First-principles data

orthorhombic B2MnV2 [#71] | r2SCAN meta-GGA | electrons per atom (filled shells, V 3d): 3.9 | band centre from the Fermi level (filled shells, V 3d): -2.31 eV | electrons per atom (filled shells, Mn 3d): 5.8 | band centre from the Fermi level (filled shells, Mn 3d): -2.67 eV | electrons per atom (filled shells, B 2p): 2.7 | band centre from the Fermi level (filled shells, B 2p): -4.20 eV
monoclinic Cl4I2Tl2W [#12] | r2SCAN+U+rVV10 | electrons per atom (filled shells, Cl 3p): 5.4 | band centre from the valence band top (filled shells, Cl 3p): -3.04 eV
K2CaPaSe4 [P2/m] | r2SCAN+rVV10 | electrons per atom (filled shells, K 3p): 6.0 | band centre from the valence band top (filled shells, K 3p): -14.48 eV | electrons per atom (filled shells, Pa 6d): 2.4 | electrons per atom (filled shells, Pa 5f): 1.8 | band centre from the valence band top (filled shells, Pa 5f): -0.98 eV | electrons per atom (filled shells, Se 4p): 4.9
trigonal Br6MgMnPb [#163] | r2SCAN+U+rVV10 | electrons per atom (filled shells, Pb 6s): 2.0 | band centre from the valence band top (filled shells, Pb 6s): -6.68 eV | electrons per atom (filled shells, Pb 6p): 1.3 | electrons per atom (filled shells, Mn 3d): 5.2 | band centre from the valence band top (filled shells, Mn 3d): -3.22 eV | electrons per atom (filled shells, Br 4p): 5.6
monoclinic holmium tantalate (HoTaO4) [#15] | r2SCAN meta-GGA | electrons per atom (filled shells, Ho 5d): 1.1 | band centre from the valence band top (filled shells, Ho 5d): -2.94 eV | electrons per atom (filled shells, Ta 5d): 2.4 | band centre from the valence band top (filled shells, Ta 5d): -3.48 eV | electrons per atom (filled shells, O 2p): 4.9 | band centre from the valence band top (filled shells, O 2p): -2.18 eV
orthorhombic Cr5GaRh6 [#71] | r2SCAN meta-GGA | electrons per atom (filled shells, Cr 3d): 4.9 | band centre from the Fermi level (filled shells, Cr 3d): -1.97 eV | electrons per atom (filled shells, Rh 4d): 8.3 | band centre from the Fermi level (filled shells, Rh 4d): -2.79 eV | electrons per atom (filled shells, Ga 4s): 1.2 | band centre from the Fermi level (filled shells, Ga 4s): -7.12 eV
orthorhombic In2NbTi3 [#65] | r2SCAN meta-GGA | electrons per atom (filled shells, Ti 3d): 2.9 | band centre from the Fermi level (filled shells, Ti 3d): -1.26 eV | electrons per atom (filled shells, Nb 4d): 4.5 | band centre from the Fermi level (filled shells, Nb 4d): -1.37 eV | electrons per atom (filled shells, In 5s): 1.1 | band centre from the Fermi level (filled shells, In 5s): -6.15 eV
hexagonal Ni2PtZn3Zr3 [#189] | r2SCAN meta-GGA | electrons per atom (filled shells, Zn 3d): 9.9 | band centre from the Fermi level (filled shells, Zn 3d): -7.27 eV
NaTl2In3I6 [C2/m] | r2SCAN+rVV10 | electrons per atom (filled shells, Tl 6s): 1.9 | band centre from the valence band top (filled shells, Tl 6s): -4.64 eV | electrons per atom (filled shells, Tl 6p): 1.0 | electrons per atom (filled shells, In 5s): 1.9 | band centre from the valence band top (filled shells, In 5s): -2.82 eV | electrons per atom (filled shells, In 5p): 1.0
orthorhombic MnRhSe2 [#25] | r2SCAN+rVV10 | electrons per atom (filled shells, Mn 3d): 5.5 | band centre from the Fermi level (filled shells, Mn 3d): -2.86 eV | electrons per atom (filled shells, Rh 4d): 8.2 | band centre from the Fermi level (filled shells, Rh 4d): -2.80 eV | electrons per atom (filled shells, Se 4p): 4.4 | band centre from the Fermi level (filled shells, Se 4p): -4.03 eV
trigonal Li6N6Ti2U [#162] | r2SCAN meta-GGA | electrons per atom (filled shells, U 6d): 2.0 | band centre from the Fermi level (filled shells, U 6d): -5.03 eV | electrons per atom (filled shells, U 5f): 2.8 | band centre from the Fermi level (filled shells, U 5f): -2.30 eV | electrons per atom (filled shells, Ti 3d): 2.3 | band centre from the Fermi level (filled shells, Ti 3d): -3.74 eV
monoclinic C7H5ClO2Os [#14] | r2SCAN+rVV10 | electrons per atom (filled shells, Os 5d): 6.5 | band centre from the valence band top (filled shells, Os 5d): -2.72 eV | electrons per atom (filled shells, H 1s): 0.7 | band centre from the valence band top (filled shells, H 1s): -6.62 eV | electrons per atom (filled shells, C 2p): 2.7 | band centre from the valence band top (filled shells, C 2p): -5.35 eV
monoclinic S7SrV4 [#14] | r2SCAN meta-GGA | electrons per atom (filled shells, V 3d): 3.7 | band centre from the Fermi level (filled shells, V 3d): -2.21 eV | electrons per atom (filled shells, S 3p): 4.8 | band centre from the Fermi level (filled shells, S 3p): -3.56 eV
C7H7ClO4 [P-1] | r2SCAN+rVV10 | electrons per atom (filled shells, C 2p): 2.5 | band centre from the valence band top (filled shells, C 2p): -5.23 eV | electrons per atom (filled shells, H 1s): 0.5 | band centre from the valence band top (filled shells, H 1s): -6.91 eV | electrons per atom (filled shells, O 2p): 4.7 | band centre from the valence band top (filled shells, O 2p): -4.81 eV
monoclinic Ca3P4Pt2 [#12] | r2SCAN meta-GGA | electrons per atom (filled shells, Pt 5d): 9.1 | band centre from the Fermi level (filled shells, Pt 5d): -3.94 eV | electrons per atom (filled shells, P 3p): 4.0 | band centre from the Fermi level (filled shells, P 3p): -4.15 eV
rhombohedral ordered Cs0.5Rb0.5InI3 [#146] | r2SCAN+rVV10 | electrons per atom (filled shells, Cs 5p): 6.0 | band centre from the valence band top (filled shells, Cs 5p): -8.55 eV | electrons per atom (filled shells, Rb 4p): 6.0 | band centre from the valence band top (filled shells, Rb 4p): -11.37 eV | electrons per atom (filled shells, In 5s): 1.5 | band centre from the valence band top (filled shells, In 5s): -4.39 eV
Ti6Rh2N [P21/c] | r2SCAN meta-GGA | electrons per atom (filled shells, Ti 3d): 2.8 | band centre from the Fermi level (filled shells, Ti 3d): -1.83 eV | electrons per atom (filled shells, Rh 4d): 8.2 | band centre from the Fermi level (filled shells, Rh 4d): -3.13 eV | electrons per atom (filled shells, N 2p): 4.2 | band centre from the Fermi level (filled shells, N 2p): -5.71 eV
orthorhombic Al2LaPd [#63] | r2SCAN meta-GGA | electrons per atom (filled shells, Al 3p): 2.1 | band centre from the Fermi level (filled shells, Al 3p): -2.54 eV
CaMgB2O5 [P21/c] | r2SCAN meta-GGA | electrons per atom (filled shells, B 2p): 1.1 | band centre from the valence band top (filled shells, B 2p): -4.46 eV | electrons per atom (filled shells, O 2p): 5.1 | band centre from the valence band top (filled shells, O 2p): -2.59 eV
monoclinic Mn2TiV6 [#12] | r2SCAN meta-GGA | electrons per atom (filled shells, Ti 3d): 3.0 | band centre from the Fermi level (filled shells, Ti 3d): -1.72 eV | electrons per atom (filled shells, V 3d): 4.0 | band centre from the Fermi level (filled shells, V 3d): -1.58 eV | electrons per atom (filled shells, Mn 3d): 6.0 | band centre from the Fermi level (filled shells, Mn 3d): -1.72 eV
rhombohedral ordered Rb1.5Li1.5As [#166] | r2SCAN+rVV10 | electrons per atom (filled shells, Rb 4p): 6.0 | band centre from the valence band top (filled shells, Rb 4p): -11.61 eV | electrons per atom (filled shells, As 4s): 1.7 | band centre from the valence band top (filled shells, As 4s): -8.57 eV | electrons per atom (filled shells, As 4p): 4.8 | band centre from the valence band top (filled shells, As 4p): -0.44 eV
tetragonal FeMn2Nb3 [#123] | r2SCAN meta-GGA | electrons per atom (filled shells, Nb 4d): 4.3 | band centre from the Fermi level (filled shells, Nb 4d): -2.74 eV | electrons per atom (filled shells, Mn 3d): 5.9 | band centre from the Fermi level (filled shells, Mn 3d): -1.93 eV | electrons per atom (filled shells, Fe 3d): 6.8 | band centre from the Fermi level (filled shells, Fe 3d): -2.18 eV
triclinic C26H40P2 [#2] | r2SCAN+rVV10 | electrons per atom (filled shells, C 2p): 3.2 | band centre from the valence band top (filled shells, C 2p): -5.03 eV | electrons per atom (filled shells, H 1s): 0.7 | band centre from the valence band top (filled shells, H 1s): -5.11 eV | electrons per atom (filled shells, P 3p): 3.0 | band centre from the valence band top (filled shells, P 3p): -2.48 eV
BaZnMo2O8 [P-3m1] | r2SCAN meta-GGA | electrons per atom (filled shells, O 2p): 4.9 | band centre from the valence band top (filled shells, O 2p): -1.87 eV
orthorhombic barium cerate (BaCeO3) [#74] | r2SCAN meta-GGA | electrons per atom (filled shells, Ba 5p): 5.9 | band centre from the valence band top (filled shells, Ba 5p): -10.81 eV | electrons per atom (filled shells, Ce 5d): 1.5 | band centre from the valence band top (filled shells, Ce 5d): -2.23 eV | electrons per atom (filled shells, Ce 4f): 0.9 | band centre from the valence band top (filled shells, Ce 4f): -0.95 eV
orthorhombic Ag2Cu3In8 [#65] | r2SCAN meta-GGA | electrons per atom (filled shells, In 5p): 2.1 | band centre from the Fermi level (filled shells, In 5p): -3.55 eV
Cs4KTl3Br8 [R-3m] | r2SCAN+rVV10 | electrons per atom (filled shells, Cs 5p): 6.0 | band centre from the valence band top (filled shells, Cs 5p): -7.09 eV | electrons per atom (filled shells, K 3p): 6.0 | band centre from the valence band top (filled shells, K 3p): -12.22 eV | electrons per atom (filled shells, Tl 6s): 2.0 | band centre from the valence band top (filled shells, Tl 6s): -3.28 eV
monoclinic C10H8Br2Cl2CuN2 [#14] | r2SCAN+rVV10 | electrons per atom (filled shells, C 2p): 2.8 | band centre from the valence band top (filled shells, C 2p): -5.76 eV | electrons per atom (filled shells, Br 4p): 5.6 | band centre from the valence band top (filled shells, Br 4p): -1.45 eV | electrons per atom (filled shells, Cl 3p): 5.0 | band centre from the valence band top (filled shells, Cl 3p): -3.75 eV
hexagonal InSb3Zr5 [#193] | r2SCAN meta-GGA | electrons per atom (filled shells, Zr 4d): 3.3 | band centre from the Fermi level (filled shells, Zr 4d): -2.16 eV | electrons per atom (filled shells, In 5s): 1.1 | band centre from the Fermi level (filled shells, In 5s): -6.39 eV | electrons per atom (filled shells, In 5p): 2.2 | band centre from the Fermi level (filled shells, In 5p): -3.05 eV
trigonal Cl8CsCuMn2 [#147] | r2SCAN+U+rVV10 | electrons per atom (filled shells, Cs 5p): 6.0 | band centre from the valence band top (filled shells, Cs 5p): -6.11 eV | electrons per atom (filled shells, Cu 3d): 9.2 | band centre from the valence band top (filled shells, Cu 3d): -3.28 eV | electrons per atom (filled shells, Mn 3d): 5.2 | band centre from the valence band top (filled shells, Mn 3d): -2.83 eV
monoclinic IrTe6Ti2 [#12] | r2SCAN+rVV10 | electrons per atom (filled shells, Ti 3d): 2.8 | band centre from the Fermi level (filled shells, Ti 3d): -2.39 eV | electrons per atom (filled shells, Ir 5d): 8.1 | band centre from the Fermi level (filled shells, Ir 5d): -3.20 eV | electrons per atom (filled shells, Te 5s): 1.9 | band centre from the Fermi level (filled shells, Te 5s): -11.46 eV
tetragonal Ag2CdO4Si [#82] | r2SCAN meta-GGA | electrons per atom (filled shells, O 2p): 5.2 | band centre from the valence band top (filled shells, O 2p): -3.75 eV